Calculated properties

1. WS2, freestanding sheet, both in-plane lattice constants changed by +3%: PBE strain-induced change in total energy 26.27 meV per atom, avg. in-plane σ2D (tension > 0) 4.723 N/m